According to r2SCAN+rVV10, one He atom in Si4O5N2 glass (most stable location in one simulation box, center-to-nearest-atom distance in undisturbed glass: 2.92 Å, shortest contact: He···O 2.93 Å) (remark: not checked against measurements; a learned potential made the glass) has a solution energy E_sol (gas-phase reference, negative = bound) of -0.04 eV and a zero-point energy (ZPE) contribution to the energy of solution of 0.01 eV.

At the r2SCAN+rVV10 level, one Ar atom in hydrogenated a-SiCN containing 21 atom % H (Si46N32C26H28 supercell) (at the bottleneck of one simulation cell, in a ring of 8 Si, 4 C and 4 N atoms, centered 1.57 Å from the nearest atom of the unperturbed glass, shortest contact Ar–H 2.12 Å) (remark: the glass is a bond-switching model) shows a jump length across the barrier of 5.9 Å, a max net atomic shift over the hop (glass atoms only) of 0.9 Å, a diffusion barrier of that individual hop from its less stable site, with coarser settings of 0.25 eV and a diffusion barrier of that individual hop from its more stable site, with coarser settings of 2.30 eV.

According to ωB97M-V//ωB97X-D3(BJ), the gas-phase ion-pair formation e⁻ + GeCl2(C2H4) → GeCl(C2H4)⁺ + Cl⁻ + e⁻ (remark: not checked against measurements) has a reaction threshold energy from thermochemistry at 0 K of 7.10 eV.

According to RPBE//rev-vdW-DF2, the reaction CH3CH2OH* → CH3CHOH* + H* on Mo(110) precovered with 5.3 Br per nm² (1.12 nm² cell) (remark: the barrier may be too high, as the path starts above the reactants' lowest state; the layer rearranges into a higher form than its reference, and a lower one may exist) has a difference in gas-referenced transition-state energy between the covered and clean surfaces (covered − clean) of 0.68 eV.

According to rev-vdW-DF2//r2SCAN+rVV10, the reaction [C2H3O2]* + WCl5 → Cl* + [C2H3O2]WCl4* at a full inhibitor layer of acetic acid (bound by AcOH + OH* → C2H3O2* + H2O; 5.4 per nm²) on amorphous Al2O3 with 7.2 OH per nm² (1.11 nm² cell) (remark: not checked against measurements; one patch of a glass that a learned potential made; other bonds change too; the reference layer relaxed to a lower form; the slab has a lower form) has a final-state energy with products adsorbed, relative to reactants at infinite separation of -0.15 eV.

At the PBEsol on HSE06 geometries level, interstitial Pt in beta-Si3N4 [P63/m] (charge +1, spin 1/2, about Ci symmetry, nucleus: Pt with 6 N at 2.40 to 2.67 Å, part of the defect and with the most spin) (remark: transition-metal guests' couplings missed their lab check; much of the isotropic part may be the PAW potential's error; the orbital term is left out, and may be large) shows a ¹⁹⁵Pt isotropic hyperfine constant of -1644 MHz.

According to r2SCAN, Pd migration by the vacancy mechanism in Ag [Fm-3m] (path: the lowest for long-range travel, on Ag's site, paired with a vacancy of Ag) (remark: a rival form or path lies close; the same calculation in PBEsol missed its lab check) has a migration volume (positive if pressure raises the barrier) of 3.4 Å3, a dE_m/dε for in-plane biaxial strain, (111) plane (ε > 0 in tension, min. over orientations) of -24 meV/%, a strain derivative of the migration barrier for biaxial strain in the (111) plane (tensile positive), maximum over orientations of -24 meV/%, a lower limit over orientations of the slope of hopping barrier versus tensile strain, uniaxial loading along [100] of -57 meV/% and a largest (most positive) strain coefficient of the migration energy among orientations, under uniaxial tension along [100] of 24 meV/%.

At the PBE0-D3(BJ)/SMD//B3LYP-D4 level, the cleavage of the Hf–O bond by H2SO4 in water for the Hf(OH)3-OHf(OH)3 cluster model of HfO2 (explicit solvation by 3 extra waters, 1 molar etchant in preassociated form, bond from metal to entering group formed first) (remark: this method missed its lab check; the metal has fewer neighbors than in many solids, so may react far more easily than its film; the metal may hold too few waters; ωB97M-V's barriers on metals are below measured ones; forms with a further bridge, which can be much lower, were left out) shows a maximum Gibbs energy rise from the reactants or any minimum to a later transition state at 25 °C of 51.1 kJ/mol and a log10 k (Eyring, per bond, k in s⁻¹, 25 °C, 1 M preassociated etchant) of 3.8.

At the B2GP-PLYP-D3(BJ)//ωB97X-D3(BJ) level, the gas-phase ion-pair formation e⁻ + ZnF(OH) → ZnF⁺ + OH⁻ + e⁻ (remark: not checked against measurements) shows a reaction threshold energy from thermochemistry at 0 K of 11.80 eV.

At the LAK + Boltzmann transport with a constant mean free path level, LuAu4 [I4/m, tetragonal] (relaxed using the r2SCAN functional) (remark: the same calculation in r2SCAN missed its lab check) shows a Hall carrier density at 295 K from the absolute value of the average Hall coefficient of 2.76 ×10²² cm⁻³ and a carrier Hall mobility normalised to a mean free path of 1 nm at 295 K of 1.41 cm²/Vs.

According to r2SCAN, an extra Rh atom in amorphous Ti38B25N37 (relaxed from the largest voids, mean over sites) (remark: a learned potential made the glass) has a Rh Bader charge at the local minimum of -0.35 e, a volume enclosed by the zero-flux surfaces around Rh at its equilibrium site of 16.4 Å3, a local magnetic moment of Rh in the relaxed position of 0.0 μ_B and a shortest interatomic distance from Rh after relaxation of 2.07 Å.

At the DD-PBE0 on HSE06 geometries level, a pair made of an interstitial F atom and an O-on-C substitution in 4H-SiC (4H polytype, charge 0, spin 1/2, on the quasi-cubic site of C, about Cs symmetry, nucleus: Si with 4 C at 1.88 to 1.89 Å, 5.0 Å from the atom with the most spin, mean of 2 alike) (remark: the isotropic part lacks core polarization) shows an isotropic HFCC of ²⁹Si of -23.4 MHz and an axial spin-dipolar term b of the ²⁹Si A-tensor (A∥ = a_iso + 2b) of -0.76 MHz.

At the CCSD(T) with measured sublimation enthalpies and rev-vdW-DF2's formation energy of the solid level, the reaction Ni(CH2CHCH2)Cp(g) + 15/4 Al(CH3)3(g) → NiAl(s) + 11/4 Al(CH3)2Cp(g) + 27/4 H2(g) shows a reaction enthalpy at 298 K of 0.94 eV.

At the harmonic transition-state theory on RPBE//rev-vdW-DF2 level, the reaction CH3CH2CH2CH2* → CH3CH2CHCH2* + H* on Ru(0001) shows a log10(k_f/s⁻¹) at 200 °C of 11.5, a log10(k_f/s⁻¹) at 300 °C of 11.8, a log10(k_f/s⁻¹) at 400 °C of 12.0 and a log10 of the site-normalized backward rate constant in s⁻¹ at unit coverages, 300 °C of 8.1.

According to r2SCAN + T-matrix and Boltzmann transport, Nb on Mg's site in MgO [Fm-3m] (charge +3, no free-carrier scattering, 1e20 defects/cm³) (remark: this method missed its lab check on dopants that give free carriers; the defect's scattering is probably a little low) has a LTC at 300 K with the defect modelled solely by changes in interatomic force constants of 42.8 W/mK.

According to r2SCAN+rVV10, a surface O atom (bonded to Si; accepting an H bond from N, accepting an H bond from O; 0.2 Å below the adsorbate-free surface's top heavy atom) beside reacted NMe3 (turned into C3H10N (with H from the slab, with no bond to the surface)) on amorphous SiO2 with 4.1 OH per nm² (coverage 0.69 per nm²) (remark: one small patch, and a learned potential made the glass; the surface is metastable, as it has a lower form; other products may be lower) has an oxygen–silicon bond length of 1.58 Å, a H···A distance as acceptor A in O–H···A of 1.43 Å and a H···A distance as acceptor A in N–H···A of 1.54 Å.